K2Na2Mg3ZnP4 (space group Fmm2) | AM05 | enthalpy of mixing ΔH_mix from the P4mm end members KNaMg2P2 and KNaZn2P2 2.07 meV/atom